DFT results

Crystal; Symmetry; System; Functional; Result
CdLi2P2Zn; R3m, no. 160; under uniaxial strain of -3% in the [1-100] direction; PET-OMat-S (machine-learned potential); "strain energy per atom 5.348 meV atom⁻¹; uniaxial tensile stress (negative in compression) -3.325 GPa"
SnSSe; Cm; +2.4% biaxial strain in the (100) plane, other dimensions held; PBE+D3(BJ); "strain energy per atom 8.581 meV atom⁻¹; average in-plane normal stress (+ tensile, − compressive) 2.285 GPa"
AgCu2Al3O6; C2/m; -1.5% biaxial strain in the (001) plane; PET-OMAD-S (machine-learned potential); "strain energy per atom 2.894 meV atom⁻¹; average in-plane normal stress (+ tensile, − compressive) -3.184 GPa"
HfO6Sr2Ti; Fm-3m, no. 225; -2% (001) biaxial strain; PET-OMAD-S (machine-learned potential); "strain energy per atom 12.85 meV atom⁻¹; average in-plane normal stress (+ tensile, − compressive) -8.478 GPa"
Pd4Pt; R-3m, no. 166; under uniaxial strain of +2% in the [0001] direction; PET-OMat-S (machine-learned potential); "strain energy per atom 3.239 meV atom⁻¹; uniaxial tensile stress (negative in compression) 3.410 GPa"
Ge2MgO6Zn; R3, no. 146; under uniaxial strain of +1.2% in the [11-20] direction; MACE-MPA-0 (machine-learned potential); "strain energy per atom 1.128 meV atom⁻¹; uniaxial tensile stress (negative in compression) 2.955 GPa"
ordered Hf0.5Ti0.5Se2; -; 2D sheet, uniaxially strained by +4% along a shortest lattice vector; PET-OMAD-S (machine-learned potential); "strain energy per atom 10.42 meV atom⁻¹; in-plane uniaxial stress (+ tensile, − compressive) 2.179 N/m"
GeN4Si2; Pm, no. 6; +2.4% (001) biaxial strain; PET-OMat-S (machine-learned potential); "strain energy per atom 15.48 meV atom⁻¹; average in-plane normal stress (+ tensile, − compressive) 8.938 GPa"